triclinic MoTe4Br [#2], 2D slab, number of layers: 2 by PET-OMat-S+D3(BJ) (machine-learned potential) -> cleavage energy 0.41 J/m2
HfSnS4 [P2/m], sheet, 2 layers by PET-MAD-S 1.6+D3(BJ) (machine-learned potential) -> cleavage energy 0.33 J/m2
rhombohedral GaInSe2 [#160], 2D slab, number of layers: 2 by PET-OMAD-S+D3(BJ) (machine-learned potential) -> cleavage energy 0.50 J/m2
monoclinic MoWS2Se2 [#8], 2D slab, number of layers: 2 by DFT-LDA -> cleavage energy 0.32 J/m2